compound & space group & system & method & remark & result \\
\hline
CrPt₂Se₆ & C2/m, #12 & evaluated at temperature T = 300 K & r2SCAN+rVV10 & metallic, and in good metals electrons carry most of the heat; the lattice part leaves out scattering by electrons, so may be too high & lattice thermal conductivity along the a axis 1.8 W/m-K; lattice thermal conductivity along the b axis 19 W/m-K; LTC along the c-axis 5.7 W/m-K \\
alpha-Co₂O₄Si & - & evaluated at temperature T = 600 K & r2SCAN+U & - & lattice thermal conductivity along the a axis 2.0 W/m-K; lattice thermal conductivity along the b axis 3.5 W/m-K; LTC along the c-axis 3.9 W/m-K \\
Ba₃Fe₂O₉W & P6₃mc, #186 & evaluated at temperature T = 600 K & r2SCAN+U & - & κ_lat 1.7 W/m-K; κL (isotopically pure) 1.7 W/m-K; phonon thermal conductivity κph in grains of size 100 nm 1.6 W/m-K; lattice thermal diffusivity αL 0.60 mm²/s; volumetric specific heat at constant volume 2.86 MJ/(m³ K); heat-capacity-weighted anharmonic linewidth (% of frequency) 6.3 \\
CdBeS2 & I-42d & at 600 K & r²SCAN & - & lattice thermal conductivity along the a axis 4.3 W/m-K; lattice thermal conductivity along the b axis 4.3 W/m-K; LTC along the c-axis 3.2 W/m-K \\
As₄CdGeIn₂ & I-42m, #121 & evaluated at temperature T = 600 K & r2SCAN+rVV10 & - & κ_lat 4.2 W/m-K; κL (isotopically pure) 4.2 W/m-K; phonon thermal conductivity κph in grains of size 100 nm 2.1 W/m-K; lattice thermal diffusivity αL 2.7 mm²/s; volumetric specific heat at constant volume 1.54 MJ/(m³ K); heat-capacity-weighted anharmonic linewidth (% of frequency) 2.7 \\
B₂BiFeO₆ & R-3, #148 & evaluated at temperature T = 300 K & r2SCAN+U & - & lattice thermal conductivity along the a axis 5.1 W/m-K; lattice thermal conductivity along the b axis 5.1 W/m-K; LTC along the c-axis 4.3 W/m-K \\
8H-Ba₂CrO₆Ta & - & evaluated at temperature T = 300 K & r2SCAN+U & - & κ_lat 5.8 W/m-K; κL (isotopically pure) 5.9 W/m-K; phonon thermal conductivity κph in grains of size 100 nm 3.8 W/m-K; lattice thermal diffusivity αL 2.4 mm²/s; volumetric specific heat at constant volume 2.46 MJ/(m³ K); heat-capacity-weighted anharmonic linewidth (% of frequency) 1.3 \\
GaGeSe & R-3m, #166 & evaluated at temperature T = 600 K & r2SCAN+rVV10 & - & lattice thermal conductivity along the a axis 9.2 W/m-K; lattice thermal conductivity along the b axis 9.2 W/m-K; LTC along the c-axis 1.1 W/m-K \\
O₆Ru₂Sr & P6₃/mcm, #193 & evaluated at temperature T = 600 K & r²SCAN & - & κ_lat 3.7 W/m-K; κL (isotopically pure) 3.7 W/m-K; phonon thermal conductivity κph in grains of size 100 nm 3.0 W/m-K; lattice thermal diffusivity αL 1.3 mm²/s; volumetric specific heat at constant volume 2.78 MJ/(m³ K); heat-capacity-weighted anharmonic linewidth (% of frequency) 2.9 \\
francisite-type ClCu₃O₈Se₂Y & - & evaluated at temperature T = 300 K & r²SCAN & - & κ_lat 1.2 W/m-K; κL (isotopically pure) 1.3 W/m-K; phonon thermal conductivity κph in grains of size 100 nm 1.2 W/m-K; lattice thermal diffusivity αL 0.53 mm²/s; volumetric specific heat at constant volume 2.34 MJ/(m³ K); heat-capacity-weighted anharmonic linewidth (% of frequency) 7.0 \\
BaGd₂O₅Zn & Pnma, #62 & evaluated at temperature T = 600 K & r²SCAN & - & lattice thermal conductivity along the a axis 1.5 W/m-K; lattice thermal conductivity along the b axis 2.1 W/m-K; LTC along the c-axis 1.6 W/m-K \\
BaO₂Sr & R-3m, #166 & evaluated at temperature T = 300 K & r²SCAN & - & lattice thermal conductivity along the a axis 3.9 W/m-K; lattice thermal conductivity along the b axis 3.9 W/m-K; LTC along the c-axis 4.0 W/m-K \\
BaCu2SiSeS3 & P1 & at 300 K & r²SCAN & - & lattice thermal conductivity along the a axis 0.74 W/m-K; lattice thermal conductivity along the b axis 0.94 W/m-K; LTC along the c-axis 0.61 W/m-K \\
AuBaFSe & Cmme, #67 & evaluated at temperature T = 300 K & r²SCAN & - & lattice thermal conductivity along the a axis 1.5 W/m-K; lattice thermal conductivity along the b axis 1.5 W/m-K; LTC along the c-axis 1.1 W/m-K \\
perovskite GaO₃Y & - & evaluated at temperature T = 600 K & r²SCAN & - & lattice thermal conductivity along the a axis 3.5 W/m-K; lattice thermal conductivity along the b axis 4.0 W/m-K; LTC along the c-axis 3.9 W/m-K \\
SrMg2(AsO4)2 & P-1 & at 600 K & r²SCAN & - & lattice thermal conductivity along the a axis 2.0 W/m-K; lattice thermal conductivity along the b axis 1.4 W/m-K; LTC along the c-axis 1.5 W/m-K \\